Calculated properties

| compound | symmetry | method | calculated energy gap [eV] |
|---|---|---|---|
| Be2CdHgS4 (beryllium cadmium mercury sulfide) | I-4 | LAK | 2.57 |
| PtLi3 | Pmmm | HISS | 0.00 |
| Pb1 Pt1 Se1 Te1 | Amm2 | r2SCAN+rVV10 | 0.00 |
| Br2 Cl4 Cs2 Te1 | I4/mmm | HSE06 | 2.92 |